Simulation summary

| Formula | Space group | Case | Theory | Remark | Ionization energy [eV] |
|---|---|---|---|---|---|
| BaTiF₆(11-20) surface | R-3m | 14.8 Å film | vdW-DF-cx | - | 8.89 |
| Ag2CdSiS4 | I-42m | (100) surface, 8.3 Å film | DFT (r2SCAN) | - | 5.98 |
| AuI | C2/m | nanosheet, 2 layers | HSE06+D3(BJ) | - | 5.45 |
| AcGaF6 | R-3m | (11-20) surface, 7.1 Å film | hybrid DFT (HSE06) | - | 10.76 |
| InSbSe₃ | Cmc2₁ | nanosheet, 2 layers | r²SCAN+D3(BJ) | - | 5.32 |
| La₂GeI₂ | R-3m | nanosheet, 2 layers | PBEsol+D3(BJ) | - | 4.74 |
| SrBe₂P₂(100) surface | I4/mmm | 9.1 Å film | mTASK | - | 3.77 |
| MgTlO₆I(11-20) surface | P312 | 7.8 Å film | optPBE-vdW | - | 7.50 |
| CsTlTeSe₂(010) surface | C2/m | 8.1 Å film | MS1 | - | 3.90 |
| CaMnOS | Cmc21 | (100) surface, 9.4 Å film | DFT-LDA | not the ground state | 3.64 |
| ZnWO₄(001) surface | P2₁/c | 5.1 Å film | vdW-DF3-opt1 | - | 7.38 |
| SrHN(001) surface | Cmcm | 8.1 Å film | hybrid DFT (HSE06) | - | 3.19 |
| NaAg₂TlSe₂(11-20) surface | P-3m1 | 8.9 Å film | DFT (r2SCAN) | - | 4.69 |
| SbVO₄(001) surface | P2₁/c | 7.7 Å film | hybrid DFT (HSE06) | not the ground state | 5.84 |
| ordered MoS₁.₅Te₀.₅ | C2/m | nanosheet, 3 layers | r²SCAN+D3(BJ)-ATM | doubtful | 4.54 |
| SrV₂O₆(010) surface | C2/m | 5.4 Å film | r²SCAN+D3(BJ) | - | 6.86 |
| Pb₄SnSe₂Te₃(100) surface | I4mm | 6.7 Å film | hybrid DFT (HSE06) | - | 4.47 |
| Fr2KAlCl6 | Fm-3m | (110) surface, 15.0 Å film | GAM | - | 6.24 |
| Li₂SrSnSe₄(100) surface | I-42m | 3.5 Å film | DFT (PBEsol) | - | 6.00 |
| InAl2As3 | Cc | (010) surface, 18.5 Å film | hybrid DFT (HSE06) | - | 5.61 |
| rhombohedral BaCeO₃(11-20) surface | R-3c | 6.2 Å film | hybrid DFT (HSE06) | - | 5.93 |
| AgSnInSe₃(010) surface | Cmcm | 13.4 Å film | r²SCAN+rVV10 | - | 5.15 |
| Mg₂PbS₃(11-20) surface | P-3m1 | 3.8 Å film | hybrid DFT (HSE06) | - | 6.23 |
| UPb2TeO8 | P21/c | (001) surface, 7.9 Å film | DFT (PBEsol) | - | 5.96 |
| RbCrVCl₆ | - | film with its surfaces parallel to the (11-20) planes, about 9 Å thick, with I for the outermost Cl | HSE12s | - | 6.65 |
| ordered InP₀.₅Sb₀.₅(110) surface | I-42d | 6.6 Å film | DFT (r2SCAN) | - | 5.04 |
| GaAl₄AsSb₄(11-20) surface | R3m | 4.3 Å film | PBEsol+D3(BJ) | - | 5.11 |
| LiTaO2 | P63/mmc | (11-20) surface, 5.8 Å film | TASK | - | 2.28 |
| perite (PbBiO₂Cl) | - | (110) slab, 15.3 Å film | HSEsol | - | 6.04 |
| KTlCu₂Cl₄(100) surface | I222 | 11.0 Å film | WC | - | 6.01 |
| BaWO₄(001) surface | P2₁/m | 21.8 Å film | DFT (r2SCAN) | - | 6.51 |
| YAuO2 | P63/mmc | (10-10) surface, 9.2 Å film | DFT (r2SCAN) | - | 5.48 |